Computed values

Formula, Method, Remark, Result
Nb3Au (100)/ScAs (100), r2SCAN+rVV10, -, ideal work of separation (W_sep) 2.38 J m⁻²; smallest cross-interface atomic separation 2.56 angstrom; Φ(Nb3Au) − Φ(ScAs) 0.210 eV
Ir (111) deposited on SrMoO4 (112) (scheelite structure), r2SCAN+rVV10, -, separation between the metal and substrate slabs 1.92 angstrom
SrTl (110)/In2Se3 (10-10), r2SCAN+rVV10, this method failed a lab check: work of separation, ideal work of separation (W_sep) 1.38 J m⁻²
Cu2GeTe3 (010)/hexagonal CdS (11-20), r2SCAN+rVV10, this method failed a lab check: work of separation, ideal work of separation (W_sep) 0.355 J m⁻²
P2/c InTaO4(110) on R-3c Ba3W2O9(01-12), r2SCAN+rVV10, -, ideal work of separation (W_sep) 0.774 J m⁻²; smallest cross-interface atomic separation 2.14 angstrom; interface dipole potential step ΔV 1.07 eV
ScAl3 (111) on top of Ag2BaGeS4 (001), r2SCAN+rVV10 with HSE06 band edges, this method failed a lab check: a barrier's change between two metals on one substrate, Schottky barrier height for electrons 0.987 eV; Schottky barrier height for holes 0.639 eV
Pm-3m BaZrO3(100) on Fd-3m Si(100), r2SCAN+rVV10, -, smallest cross-interface atomic separation 1.70 angstrom; interface dipole potential step ΔV -1.87 eV
RuO2 (110)/ML PtSe2 junction, r2SCAN+rVV10, -, work of separation without relaxation 0.453 J m⁻²; sheet-to-surface distance 2.20 angstrom; contact work function 5.46 eV; shift of the vacuum level caused by the 2D overlayer -0.178 eV